Calculated properties

| compound | symmetry | case | theory | calculated band gap [eV] | measured |
|---|---|---|---|---|---|
| silica | C2 | at 10 GPa | GLLB-SC | 9.84 | SiO2 (quartz, P3121) at ambient pressure: band gap 9.0 eV (approximate) |